DFT results

Within MACE-MPA-0 (machine-learned potential), SnTi2O6 (space group C2) is found to have an energy of formation of -2.61 eV per atom.

Within DFT-PBEsol, Ta2ScYO8 (space group P2, #3) is found to have a density of 7.149 g/cm³, a mean distance to the nearest neighbour of 1.965 Å, a lattice constant a of 4.961 Å, a lattice constant b of 5.651 Å, a lattice constant c of 5.178 Å and a β of the conventional cell of 93.42 °.

Within PET-OMAD-S+D3(BJ) (machine-learned potential), a neutral Zn vacancy defect in ZnLaSbO (space group P4/nmm, #129) (32-atom cell, μi = μi(pure element)) is found to have a defect formation energy of 0.65 eV.

Within SCAN, a (10-10)-oriented wurtzite aluminum nitride surface (space group P6_3mc, #186) (thickness t = 13.5 Å) (remark: doubtful: it includes the strain energy of another functional's geometry) is found to have a surface energy of 2.41 J/m².